Ru(0001)/a-SiO$_2$/Ru(0001) stack with 1.1 extra O atoms per nm², Ru atom (bonded to 1 Si at 2.34 Å and 9 Ru at 2.54 to 2.74 Å; in the electrode's outer plane) in a stack
functional: LAK ΔSCF on r2SCAN geometries
remark: atoms' shifts narrowly missed their lab check; one small model of the interface
Ru 3d binding energy relative to gas-phase RuO$_4$ (solid referenced to the Fermi level, gas to the vacuum level): -15.58 eV
E$_B$(Ru 3d) − mean E$_B$(Ru 3d, electrode interior): -0.36 eV